First-principles data

| Compound | Symmetry | System | Method | Remark | Result | observed |
|---|---|---|---|---|---|---|
| monoclinic ScHgO₂(3 1 0) surface | C2/m, No. 12 | - | r2SCAN | - | surface formation energy 0.8 J/m2 | - |
| monoclinic MgBa₃Si₂O₈ | C2/c, No. 15 | spin-unpolarized | r2SCAN | - | cell volume per atom 14 A^3/atom | - |
| orthorhombic Mg₅Y₆Si₄ | Immm, No. 71 | - | r2SCAN | - | bulk elastic modulus 56 GPa | - |
| orthorhombic NbAgK₂S₄(0 0 1) surface | Fddd, No. 70 | against: InP | HSE06, as a correction to r2SCAN+rVV10 | about 0.7 eV less on a face of like energy | HSE06 ionization potential 5.50 eV; HSE06 electron affinity 2.43 eV | - |
| orthorhombic Fe₄ZrSi₂(1 2 1) surface | Pnnm, No. 58 | - | r2SCAN | - | surface formation energy 2.2 J/m2 | - |
| triclinic Mg₅GdSr₅LiO₁₂ | P1̄, No. 2 | - | HSE06 | - | theoretical electronic band gap 4.8 eV | - |
| triclinic AuNa₂₃Si₁₂O₃₆ | P1, No. 1 | - | HSE06 | - | theoretical energy gap including spin-orbit interaction 5.14 eV; crystallographic density Dx 2.87 g/cm3; signed distance to the hull of all other phases (positive above) 20 meV atom⁻¹ | - |
| monoclinic GaAg₂O₃ | C2/m, No. 12 | - | r2SCAN | - | crystallographic density Dx 7.26 g/cm3; signed distance to the hull of all other phases (positive above) 50 meV atom⁻¹; cohesive energy (E_coh) 3.80 eV atom⁻¹ | - |
| monoclinic Sn₅Ni₆ | C2/c, No. 15 | - | r2SCAN | - | cell volume per atom 16 A^3/atom | - |
| Lu3Ag2Zn2 | I4/mmm | (110) surface | r2SCAN | - | work function φ 3.9 eV | - |
| Ni9Si2As | P-3m1 | - | r2SCAN | - | net magnetization 0.0 μB per atom | - |
| cubic Be₃Zn₄Si₃O₁₂ | P4̄3n, No. 218 | - | r2SCAN | - | G 55 GPa; Young's modulus 132 GPa | - |
| trigonal ZnO | P3m1, No. 156 | - | HSE06 | - | theoretical electronic band gap 2.4 eV | ZnO (phase not stated): band gap = 3.2 eV (probably optical gap) |
| trigonal Ti₉CsB₁₂Sb₆ | P3̄1m, No. 162 | - | r2SCAN+rVV10 | - | ΔHf -0.8 eV atom⁻¹ | - |
| tetragonal Hf₆Sc₂Ba₉O₂₃F₂ | I4̄m2, No. 119 | - | r2SCAN | - | ΔHf -3.6 eV atom⁻¹ | - |
| pyrochlore Y2Ti2O7 | Fd-3m | - | r2SCAN | - | hole self-trapping energy 0.41 eV; separation between the STH level and the top of the valence band 1.44 eV | - |
| Bi12MoSb11Te36 | P1 | - | r2SCAN+rVV10 | - | G 20 GPa; Young's modulus 50 GPa | - |
| tetragonal PdY₂BaO₅ | P4/mbm, No. 127 | - | r2SCAN+rVV10 | - | G 72 GPa; Young's modulus 187 GPa | - |
| LuV17B36 | P6/mmm | (0001) surface | r2SCAN | - | work function φ 3.4 eV | - |
| triclinic W₄MgO₁₂ | P1, No. 1 | - | r2SCAN+U | - | theoretical direct gap Eg^dir 0.81 eV | - |
| tetragonal TaScO₄ | P4̄2₁m, No. 113 | - | r2SCAN | - | bulk elastic modulus 217 GPa | - |
| tetragonal BeOs₂Si₂ | I4/mmm, No. 139 | - | PBEsol | - | cell volume per atom 12 A^3/atom | - |
| CaBiZnVO6 | P21 | - | r2SCAN | - | theoretical electronic band gap 2.1 eV | - |
| tetragonal Mo₄Ti₂₀N₂₃ | P4/mmm, No. 123 | - | r2SCAN | - | ΔHf -1.7 eV atom⁻¹ | - |